Calculated properties

## Ta2N (P-31m), interstitial He diffusion, at the highest saddle for diffusion in three dimensions, He next to 4 Ta and 3 N
r2SCAN results
shortest He-Ta interatomic distance: 1.95 angstrom
shortest He-N interatomic distance: 2.07 angstrom
shortest distance from He to any Ta site of the undistorted host lattice: 1.72 angstrom
He jump distance: 1.90 angstrom